Simulation summary

Crystal  Symmetry  System  Theory  Remark  Result
alpha-Al2O3  -  Ir(Al) defect, spin magnetic moments of 3 and 2 μB in charge states +3 and +2, respectively  DFT (r2SCAN)  one charge would lose its carrier to a band; from an extrapolated curve; such values missed their lab check  structural relaxation energy of the q = +3 state from the atomic positions of the q = +2 state 0.76 eV; HR factor, q = +3, starting at the q = +2 geometry 9.4
β-Si3N4  P6_3/m  Si(i) defect, M_tot = 1 μ_B at q = -3, M_tot = 0 μ_B at q = -4, metastable state at q = -4  HISS  an unsure charge correction; such values missed their lab check  structural relaxation energy of the q = -3 state from the atomic positions of the q = -4 state 0.67 eV; HR factor, q = -3, starting at the q = -4 geometry 8.6; effective vibrational energy ħΩ of the charge -3 state along the -3/-4 configuration coordinate 66 meV; structural relaxation energy of the q = -4 state from the atomic positions of the q = -3 state 0.65 eV; HR factor, q = -4, starting at the q = -3 geometry 8.3; effective vibrational energy ħΩ of the charge -4 state along the -3/-4 configuration coordinate 66 meV
wurtzite AlN  P6_3mc  Y(Al)-V(Al), M_tot = 2 μ_B at q = -1, M_tot = 1 μ_B at q = -2, metastable state at q = -1  hybrid DFT (HSE06)  such values missed their lab check  structural relaxation energy of the q = -1 state from the atomic positions of the q = -2 state 0.65 eV; HR factor, q = -1, starting at the q = -2 geometry 12; effective vibrational energy ħΩ of the charge -1 state along the -1/-2 configuration coordinate 42 meV; structural relaxation energy of the q = -2 state from the atomic positions of the q = -1 state 0.79 eV; HR factor, q = -2, starting at the q = -1 geometry 15; effective vibrational energy ħΩ of the charge -2 state along the -1/-2 configuration coordinate 46 meV
monoclinic HfO2  P21/c  Os on Hf's site, net spin 3 μB at charge +1 and 2 μB at charge 0  hybrid DFT (HSE06)  such values missed their lab check  structural relaxation energy of the q = +1 state from the atomic positions of the q = 0 state 0.82 eV; HR factor, q = +1, starting at the q = 0 geometry 16; effective vibrational energy ħΩ of the charge +1 state along the +1/0 configuration coordinate 42 meV; structural relaxation energy of the q = 0 state from the atomic positions of the q = +1 state 0.84 eV; HR factor, q = 0, starting at the q = +1 geometry 17; effective vibrational energy ħΩ of the charge 0 state along the +1/0 configuration coordinate 42 meV
wurtzite GaN  P6_3mc  B(Ga)-V(Ga), spin magnetic moments of 2 and 3 μB in charge states +1 and 0, respectively  hybrid DFT (HSE06)  the same atoms are lower as another defect; may be a broken-symmetry spin state; the spin is unsure; such values missed their lab check  structural relaxation energy of the q = +1 state from the atomic positions of the q = 0 state 0.53 eV; HR factor, q = +1, starting at the q = 0 geometry 13; effective vibrational energy ħΩ of the charge +1 state along the +1/0 configuration coordinate 33 meV; structural relaxation energy of the q = 0 state from the atomic positions of the q = +1 state 0.39 eV; HR factor, q = 0, starting at the q = +1 geometry 10; effective vibrational energy ħΩ of the charge 0 state along the +1/0 configuration coordinate 29 meV
diamond-cubic Ge  -  H(i) defect, spin magnetic moments of 0 and 1 μB in charge states +1 and 0, respectively  hybrid DFT (HSE06)  one charge is never the lowest (negative U); such values missed their lab check  structural relaxation energy of the q = +1 state from the atomic positions of the q = 0 state 0.03 eV; HR factor, q = +1, starting at the q = 0 geometry 1.6; effective vibrational energy ħΩ of the charge +1 state along the +1/0 configuration coordinate 17 meV; effective vibrational energy ħΩ of the charge 0 state along the +1/0 configuration coordinate 14 meV; FWHM at 0 K of the luminescence from hole capture by a centre of charge 0 0.06 eV
InGaZnO4  P2/m  Se(O) defect, cation-ordered model, O sublattice site surrounded by 1 Ga + 3 In at 2.15 Å on average, spin moment 1 μB at charge +3 and 0 μB at charge +2, higher-energy local minimum at charge +2  HISS  it has rearranged away from the named sites; one charge is never the lowest (negative U); an unsure charge correction; such values missed their lab check  structural relaxation energy of the q = +3 state from the atomic positions of the q = +2 state 1.08 eV; structural relaxation energy of the q = +2 state from the atomic positions of the q = +3 state 1.94 eV
4H-SiC  P6_3mc  Au(Si) defect, hexagonal Si site, spin moment 3 μB in charge state 0 and 2 μB in charge state -1  DFT (r2SCAN)  such values missed their lab check  structural relaxation energy of the q = 0 state from the atomic positions of the q = -1 state 0.25 eV; HR factor, q = 0, starting at the q = -1 geometry 5.1; effective vibrational energy ħΩ of the charge 0 state along the 0/-1 configuration coordinate 36 meV; structural relaxation energy of the q = -1 state from the atomic positions of the q = 0 state 0.25 eV; HR factor, q = -1, starting at the q = 0 geometry 5.0; effective vibrational energy ħΩ of the charge -1 state along the 0/-1 configuration coordinate 37 meV
beta-Ga2O3  C2/m  interstitial N, net spin 0 μB at charge +3 and 1 μB at charge +2, in a metastable form at charge +3  DFT (r2SCAN)  the same atoms are lower as another defect; such values missed their lab check  structural relaxation energy of the q = +3 state from the atomic positions of the q = +2 state 1.21 eV; HR factor, q = +3, starting at the q = +2 geometry 34; effective vibrational energy ħΩ of the charge +3 state along the +3/+2 configuration coordinate 30 meV; structural relaxation energy of the q = +2 state from the atomic positions of the q = +3 state 1.52 eV; HR factor, q = +2, starting at the q = +3 geometry 37; effective vibrational energy ħΩ of the charge +2 state along the +3/+2 configuration coordinate 36 meV
α-quartz SiO2  P3221  P on O's site, net spin 1 μB at charge +2 and 2 μB at charge +1, in a metastable form at charge +1  HISS  it has rearranged away from the named sites; such values missed their lab check  structural relaxation energy of the q = +2 state from the atomic positions of the q = +1 state 1.91 eV; structural relaxation energy of the q = +1 state from the atomic positions of the q = +2 state 3.53 eV
diamond cubic Si  Fd-3m  interstitial Cd, net spin 1 μB at charge +1 and 0 μB at charge 0, in a metastable form at charge +1  DFT (r2SCAN)  one charge is never the lowest (negative U); one charge would lose its carrier to a band; such values missed their lab check  structural relaxation energy of the q = 0 state from the atomic positions of the q = +1 state 0.54 eV